Calculated properties

Formula, System, Method, Result
monoclinic (P21/c) HfO2, "clamped to the polar phase's (111) plane at +3% biaxial strain, in its own lowest orientation", r²SCAN+rVV10, mean Bader charge of Hf 2.72 e; mean Bader charge of O -1.36 e
baddeleyite-type (P21/c) Hf0.75Zr0.25O2 with 4.69% of O sites left empty and no charge compensation of the vacancies, "stress-free, one quasi-random Hf24Zr8O61 cell", r²SCAN+rVV10, mean Bader charge of Hf 2.68 e; mean Bader charge of Zr 2.34 e; mean Bader charge of O -1.36 e
zb-GaN:Hf with Hf on 12.5% of cation sites and compensating cation vacancies on 4.17%, "stress-free, one quasi-random Ga40Hf6N48 cell", r²SCAN+rVV10, mean Bader charge of Hf 2.38 e; mean Bader charge of Ga 1.64 e; mean Bader charge of N -1.66 e
Hf0.75Zr0.25O2 in the antipolar orthorhombic Pbca structure with a non-compensated O vacancy content of 1.56% (per O site), "stress-free, one quasi-random Hf24Zr8O63 cell", r²SCAN+rVV10, mean Bader charge of Hf 2.72 e; mean Bader charge of Zr 2.56 e; mean Bader charge of O -1.36 e